DFT results

crystal, space group, case, functional, calculated energy separation between the highest filled and lowest empty states [eV], net spin magnetic moment per cell [μB], maximum spin magnetic moment on a single atom [μB]
ordered ZnS0.2Te0.8, R3m, "Sb on the Zn site (Sb_Zn) (site 2 of 5), 1 in every 20 substituted", HSE06, 0.888, 1, 0.317